## tetragonal Ba<sub>2</sub>TaO<sub>4</sub> in I4/mmm, (0 0 1) surface plane, 6.6 Å thick film
HSE results
workfunction: 2.52 eV

## hexagonal MnNiSn in P6<sub>3</sub>/mmc, (11-20) surface plane, 4.3 Å thick film
r²SCAN results
workfunction: 4.44 eV

## rhombohedral Rh<sub>4</sub>Ni in R-3m, (0001) surface plane, 10.7 Å thick film
r²SCAN results
remark: doubtful
workfunction: 5.10 eV

## orthorhombic MoNiB<sub>2</sub> in Pnma, (0 0 1) surface plane, 8.9 Å thick film
GGA-PBEsol results
workfunction: 4.65 eV